Simulation summary

(001) KIr2As2 surface [#139], slab: large / DFT-r2SCAN / r²SCAN adsorption energy of C: 3.78 eV
Ni6Cu3Ga2Si [#164] / DFT-r2SCAN / r²SCAN adsorption energy of C: 1.94 eV / energy of adsorption of CH3 (r²SCAN meta-GGA): 0.43 eV / difference in adsorption energy (C minus CH3) at the r2SCAN level: 1.51 eV
(211) Mo2MnSi2 surface [#127], slab: large / DFT-r2SCAN / r²SCAN adsorption energy of C: 1.79 eV / r²SCAN adsorption energy of O: -1.15 eV / E_ads(C) − E_ads(O) (r2SCAN): 2.94 eV
(001) CoZnGe surface [#129], slab: large / DFT-r2SCAN / r²SCAN adsorption energy of C: 3.66 eV / energy of adsorption of CH3 (r²SCAN meta-GGA): 0.46 eV / difference in adsorption energy (C minus CH3) at the r2SCAN level: 3.20 eV
(100) Pd2FeAl surface [#139], slab: large / DFT-r2SCAN / r²SCAN adsorption energy of C: 3.17 eV / r²SCAN adsorption energy of O: -0.70 eV / E_ads(C) − E_ads(O) (r2SCAN): 3.87 eV
Pd4In3Ge [#146], slab: large / DFT-r2SCAN / r²SCAN adsorption energy of C: 3.85 eV / energy of adsorption of CH3 (r²SCAN meta-GGA): 0.79 eV / difference in adsorption energy (C minus CH3) at the r2SCAN level: 3.06 eV
MgMo2Si2 [#127], slab: large / DFT-r2SCAN (remark: +1.58 eV on another face) / r²SCAN adsorption energy of C: 1.25 eV
Ni4B3 [#15] / DFT-r2SCAN (remark: +1.79 eV on another face) / r²SCAN adsorption energy of C: 2.32 eV
Pd4ZnIn3 [#123] / DFT-r2SCAN (remark: +3.65 eV on another face) / r²SCAN adsorption energy of C: 3.95 eV
NiZnSb [F-43m], (111) surface / DFT-r2SCAN / r²SCAN adsorption energy of C: 3.85 eV / energy of adsorption of CH3 (r²SCAN meta-GGA): 0.37 eV / difference in adsorption energy (C minus CH3) at the r2SCAN level: 3.48 eV
(311) cubic Laves phase LaNi2 surface / DFT-r2SCAN / r²SCAN adsorption energy of C: 1.30 eV
MnCo2 [I4/mmm], (110) surface, slab: large / DFT-r2SCAN / r²SCAN adsorption energy of C: 1.20 eV / r²SCAN adsorption energy of O: -1.28 eV / E_ads(C) − E_ads(O) (r2SCAN): 2.48 eV
(110) ScPd4In3 surface [#229], slab: large / DFT-r2SCAN / r²SCAN adsorption energy of C: 3.25 eV / energy of adsorption of CH3 (r²SCAN meta-GGA): 0.63 eV / difference in adsorption energy (C minus CH3) at the r2SCAN level: 2.62 eV
trimanganese silicide (Mn3Si) [#86], (110) face, slab: large / DFT-r2SCAN / r²SCAN adsorption energy of C: 2.12 eV / r²SCAN adsorption energy of O: -0.84 eV / E_ads(C) − E_ads(O) (r2SCAN): 2.97 eV
(010) Mn3B surface [#63], slab: large / DFT-r2SCAN / r²SCAN adsorption energy of C: 1.32 eV / r²SCAN adsorption energy of O: -1.32 eV / E_ads(C) − E_ads(O) (r2SCAN): 2.64 eV
Ni [Fm-3m], (111) surface / DFT-r2SCAN / r²SCAN adsorption energy of C: 2.50 eV / energy of adsorption of CH3 (r²SCAN meta-GGA): 0.44 eV / difference in adsorption energy (C minus CH3) at the r2SCAN level: 2.05 eV
FeSn2 [I4/mcm], (101) surface, slab: large / DFT-r2SCAN / r²SCAN adsorption energy of C: 3.94 eV / r²SCAN adsorption energy of O: 0.35 eV / E_ads(C) − E_ads(O) (r2SCAN): 3.59 eV
Co15Pt5Cu3Ge [P-3m1], (0001) surface, slab: large / DFT-r2SCAN / r²SCAN adsorption energy of C: 4.45 eV / energy of adsorption of CH3 (r²SCAN meta-GGA): 0.81 eV / difference in adsorption energy (C minus CH3) at the r2SCAN level: 3.63 eV
(11-20) Mg3Pt5B surface [#189], slab: large / DFT-r2SCAN / r²SCAN adsorption energy of C: 2.11 eV / r²SCAN adsorption energy of O: 0.00 eV / E_ads(C) − E_ads(O) (r2SCAN): 2.11 eV
Mn3N [Cmmm], (010) surface, slab: large / DFT-r2SCAN / r²SCAN adsorption energy of C: 1.40 eV / r²SCAN adsorption energy of O: -1.09 eV / E_ads(C) − E_ads(O) (r2SCAN): 2.48 eV